KCd4V3O12 (Cc); r²SCAN; O 2p electron count per atom (filled states) 5.0; O 2p-band center vs. VBM (occupied states) -2.18 eV
tetragonal Au4InSnSb2 (I4/mmm); r²SCAN; Sn 5s electron count per atom (filled states) 1.7; Sn 5s-band center vs. EF (occupied states) -7.04 eV; Sn 5p electron count per atom (filled states) 2.5; Sn 5p-band center vs. EF (occupied states) -3.45 eV; Sb 5s electron count per atom (filled states) 1.8; Sb 5s-band center vs. EF (occupied states) -9.24 eV
hexagonal Sc3Cu3GeSi2 (P-62m); r²SCAN; Sc 3d electron count per atom (filled states) 2.0; Sc 3d-band center vs. EF (occupied states) -2.30 eV; Cu 3d electron count per atom (filled states) 9.7; Cu 3d-band center vs. EF (occupied states) -3.52 eV; Ge 4s electron count per atom (filled states) 1.5; Ge 4s-band center vs. EF (occupied states) -9.21 eV
orthorhombic Y3Fe (Pnma); r²SCAN; Y 4d electron count per atom (filled states) 2.1; Y 4d-band center vs. EF (occupied states) -1.19 eV; Fe 3d electron count per atom (filled states) 6.8; Fe 3d-band center vs. EF (occupied states) -2.11 eV
monoclinic LaY3O6 (C2); r²SCAN; La 5d electron count per atom (filled states) 1.2; La 5d-band center vs. VBM (occupied states) -1.91 eV; La 4f electron count per atom (filled states) 0.2; La 4f-band center vs. VBM (occupied states) -0.98 eV; Y 4d electron count per atom (filled states) 1.2; Y 4d-band center vs. VBM (occupied states) -1.89 eV
hexagonal HfV2 (P63/mmc); r²SCAN; Hf 5d electron count per atom (filled states) 3.1; Hf 5d-band center vs. EF (occupied states) -1.38 eV; V 3d electron count per atom (filled states) 4.0; V 3d-band center vs. EF (occupied states) -1.19 eV
monoclinic Y4Fe4Ga (C2/m); r²SCAN; Ga 4p electron count per atom (filled states) 2.7; Ga 4p-band center vs. EF (occupied states) -2.35 eV
triclinic KAuI6 (P-1); r²SCAN+rVV10; K 3p electron count per atom (filled states) 6.0; K 3p-band center vs. VBM (occupied states) -13.20 eV; Au 5d electron count per atom (filled states) 9.4; Au 5d-band center vs. VBM (occupied states) -4.22 eV; I 5p electron count per atom (filled states) 5.2; I 5p-band center vs. VBM (occupied states) -1.77 eV